PBEsol gives KNa2H3 (space group Immm, #71) a bulk modulus of 18 GPa.

PET-OMat-S (machine-learned potential) predicts that MgMoRu2 (space group P4/mmm, #123) has a bulk modulus of 166 GPa.

HSE06 gives InSnBi (space group F-43m, #216) a bulk modulus of 37 GPa.

MACE-MPA-0 (machine-learned potential) predicts that Ca8Pd3Au (space group P422, #89) has a bulk modulus of 33 GPa.